Computed values

cubic perovskite CsCaCl3 in Pm-3m, on the r2SCAN+rVV10 structure
functional: PBE0
calculated band gap: 7.58 eV

beta-Mo2Bi2O9
functional: HSE06, corrected for spin-orbit coupling
calculated band gap: 3.69 eV
experiment: optical gap = 2.7 eV (direct transition assumed, diffuse reflectance Tauc plot)

Heusler GaMnRu2 in Fm-3m
functional: HSE06
lattice parameter along the a axis: 5.983 Å
experiment: a = 5.992 Å (L21, 298 K)

Ga3Sc5 in P63/mcm
functional: LAK
atomic volume: 21.5 Å³/atom

barium manganese trioxide (BaMnO3) in P63mc
functional: r²SCAN+D4
remark: the highest of several in any direction; with HSE06's ε∞
zone-centre longitudinal optic mode frequency: 698 cm^-1

CdCl2-type nickel dichloride in R-3m
functional: PBE+D3
remark: D3 may have made this false
lattice parameter along the a axis: 3.453 Å
lattice parameter c: 17.057 Å
experiment: a = 3.481, c = 17.3 Å (CdCl2 type, 298 K)

RuIn3 in P42/mnm
functional: PBE
atomic volume: 23.1 Å³/atom

Pb5S2I6 in C2/m
functional: r²SCAN0
ΔH_f: -0.77 eV atom⁻¹